compound  case  theory  remark  result
SiO2 (amorphous, surface OH: 4.1 nm⁻²)  band of the antisymmetric Si-O stretch of OH bonded to Si (one mode per cell) at the reacting site before the step (O)2Hf(NEtMe)2* + H2O → (O)2Hf(NEtMe)(OH)* + HNEtMe (earlier: Hf(NEtMe)4 binds at O-H and loses NEtMe as HNEtMe, then the grafted group loses NEtMe as HNEtMe to another O-H), 1.5 nm² cell  rev-vdW-DF2  one small patch, and a learned potential made the glass  mean length of the stretching bonds 1.618 Å
bare monoclinic HfO2(001)  ordered monolayer of the alcohol C10H5F17O (R-OH → RO* + H*, R = 1H,1H,2H,2H-perfluorodecyl, H* on a surface anion), 2.53 molecules per nm², 2 per cell  BEEF-vdW on rev-vdW-DF2 geometries  this kind of calculation missed its lab check; such changes were mostly too negative; the surface may rebuild to a lower form  change in work function on coating (the step in the vacuum level, with no band bending) -0.79 eV